First-principles data

With GGA-PBEsol, we obtain for a neutral C vacancy in Nb3C2I (P-3m1) (24-atom cell) a density of electronic states g(E) within roughly 0.4 eV on either side of the Fermi level of 0.435 states/eV per atom.

Calculations on HfMoS₄Se₄W₂ (Pm) with r2SCAN+rVV10 (remark: doubtful) yield a density of electronic states g(E) within roughly 0.4 eV on either side of the Fermi level of 0.291 states/eV per atom.

Calculations on Ti (titanium) (Fm3̄m) with GGA-PBE yield a density of electronic states g(E) within roughly 0.4 eV on either side of the Fermi level of 1.704 states/eV per atom.

With AM05, we obtain for MnP-type PdGe (Pnma) a density of electronic states g(E) within roughly 0.4 eV on either side of the Fermi level of 0.277 states/eV per atom.

With GGA-PBEsol, we obtain for Pt6CoNiSi8 (Cm) a density of electronic states g(E) within roughly 0.4 eV on either side of the Fermi level of 0.255 states/eV per atom and a mixing enthalpy with respect to Cmc21 Pt₃NiSi₄ and Cmc21 Pt₃CoSi₄ of -0.237 meV atom⁻¹.

Calculations on V substituting for W in W (Im-3m) (1 in 32) with GGA-PBEsol yield a density of electronic states g(E) within roughly 0.4 eV on either side of the Fermi level of 0.452 states/eV per atom.

With GGA-PBE, we obtain for Ti3Sn (Pm-3m) a density of electronic states g(E) within roughly 0.4 eV on either side of the Fermi level of 1.461 states/eV per atom.

Calculations on substitutional P on the Ge site (site 2 of 3) in C₃Ge₃Si₅Sn (Cm) (x_P = 16.7%) with r2SCAN meta-GGA yield a density of electronic states g(E) within roughly 0.4 eV on either side of the Fermi level of 0.146 states/eV per atom.

With r2SCAN meta-GGA, we obtain for VW (Cmmm) (remark: doubtful) a density of electronic states g(E) within roughly 0.4 eV on either side of the Fermi level of 0.856 states/eV per atom.

With r2SCAN meta-GGA, we obtain for MoN₂Ta (P3̄m1) a density of electronic states g(E) within roughly 0.4 eV on either side of the Fermi level of 0.406 states/eV per atom.

Calculations on GeSiSn (Pmm2) with r2SCAN meta-GGA yield a density of electronic states g(E) within roughly 0.4 eV on either side of the Fermi level of 0.071 states/eV per atom.

With GGA-PBEsol, we obtain for fcc chromium dihydride (remark: not the ground state) a density of electronic states g(E) within roughly 0.4 eV on either side of the Fermi level of 0.635 states/eV per atom, a spin polarization near E_F of 18.59 % and a maximum atom-resolved spin moment of 0.815 μ_B.

With rev-vdW-DF2, we obtain for a neutral Se-on-Ge antisite in ordered Sn₀.₅Ge₀.₅Se₂ (P2/m) (biaxial ε_∥ = +1.5% in (100) ({0001} in hexagonal indices), 24 atoms/cell) a density of electronic states g(E) within roughly 0.4 eV on either side of the Fermi level of 0.225 states/eV per atom.

Calculations on substitutional Te on the Se site in Cu₃Se₂ (Cm) (substitution level 1/12) with WC (remark: doubtful) yield a density of electronic states g(E) within roughly 0.4 eV on either side of the Fermi level of 0.567 states/eV per atom.

With rev-vdW-DF2, we obtain for substitutional Hf on the Ti site in TiSi (titanium monosilicide) (Cmmm) (x_Hf = 25%) a density of electronic states g(E) within roughly 0.4 eV on either side of the Fermi level of 0.615 states/eV per atom.

With r2SCAN meta-GGA, we obtain for a neutral Ta-on-vanadium antisite in Si₄TaTi₂V (Pmm2) (32-atom supercell) a density of electronic states g(E) within roughly 0.4 eV on either side of the Fermi level of 0.492 states/eV per atom.

Calculations on substitutional Ba on the K site (site 2 of 2) in KO₃ (potassium ozonide) (I4/mcm) (substitution level 1/8) with GGA-PBE (remark: doubtful) yield a density of electronic states g(E) within roughly 0.4 eV on either side of the Fermi level of 0.652 states/eV per atom.

Calculations on substitutional O on the N site (site 3 of 3) in N₅NbTi₄ (Immm) (x_O = 10%) with DFT-LDA yield a density of electronic states g(E) within roughly 0.4 eV on either side of the Fermi level of 0.408 states/eV per atom.

With vdW-DF-cx, we obtain for PtTe (R3̄m) a density of electronic states g(E) within roughly 0.4 eV on either side of the Fermi level of 0.459 states/eV per atom.

Calculations on NbS₂Se₂Sn (P2/m) with LAK yield a density of electronic states g(E) within roughly 0.4 eV on either side of the Fermi level of 0.348 states/eV per atom.

With GGA-PBE, we obtain for Al₄TiW (Amm2) a density of electronic states g(E) within roughly 0.4 eV on either side of the Fermi level of 0.578 states/eV per atom, a polycrystalline shear modulus in the Voigt-Reuss-Hill approximation of 61.76 GPa and a Young's modulus (Voigt–Reuss–Hill average) of 160.1 GPa.

With GGA-PBEsol, we obtain for a neutral Fe interstitial in ilmenite TiFeO3 (R-3) (40-atom cell) a density of electronic states g(E) within roughly 0.4 eV on either side of the Fermi level of 0.386 states/eV per atom, a spin polarization near E_F of -98.08 %, a total spin magnetic moment of the cell of 34 μ_B and a maximum atom-resolved spin moment of 3.218 μ_B.

Calculations on AlGaAs2 (P4/mmm) with r2SCAN+D3(BJ) yield a density of electronic states g(E) within roughly 0.4 eV on either side of the Fermi level of 0.409 states/eV per atom and a mixing enthalpy with respect to Fm3̄m AlAs and Fm3̄m GaAs of 4.049 meV atom⁻¹.

Calculations on a neutral Re vacancy in cubic ReO3 (Pm-3m) (32-atom cell) with r2SCAN meta-GGA (remark: doubtful) yield a density of electronic states g(E) within roughly 0.4 eV on either side of the Fermi level of 0.268 states/eV per atom.